| Crystal | Space group | System | Method | Remark | Result | experiment |
|---|---|---|---|---|---|---|
| PtSe₂ | Fd3̄m | - | r²SCAN | - | bulk modulus B 49 GPa | - |
| PbCdSn2Te4 | C2/m | - | r²SCAN | - | average volume per atom 32.0 A^3/atom | - |
| Ga₄S₄TeSe | Imm2 | - | PBEsol | without LO-TO splitting | highest-frequency Γ mode without LO–TO splitting 380 cm^-1 | - |
| CoPtAl₅ | Cm | - | MACE-MPA-0 (machine-learned potential) | without LO-TO splitting | highest-frequency Γ mode without LO–TO splitting 360 cm^-1 | - |
| ScPtCd | I4mm | - | HISS | - | electronic DOS in a window of about ±0.2 eV centered on the Fermi energy 0.193 states/eV per atom; average electron speed at the Fermi level 8.614 10⁵ m/s | - |
| Sn₅SSe₃Te | I4mm | on the lattice of Pb5SSe3Te | r2SCAN+SOC | - | theoretical electronic band gap 0.33 eV | - |
| Cd6Hg2Se5Te3 | P3m1 | - | LDA | - | theoretical electronic band gap 0.00 eV | - |
| Ti₂Al | Immm | - | PBEsol+SOC | - | theoretical electronic band gap 0.00 eV | - |
| BeZn5S6 | P3m1 | - | HSE06 | - | theoretical smallest valence-to-conduction band gap at the same k-point 3.631 eV; direction-averaged hole mass mh (harmonic mean) 0.512 m_e | - |
| CsVSSe₂ | P1̄ | - | WC | - | magnetic moment per atom 0.17 μB per atom | - |
| Sr₂SiO₄ | I4/mmm | - | PBEsol+D3 | - | formation energy -3.25 eV/atom | Sr2SiO4 (phase not stated): formation enthalpy = -2304.5 kJ/mol (298 K) |
| NaGeNO | Pmmn | - | HSE06 | - | average volume per atom 10.2 A^3/atom | - |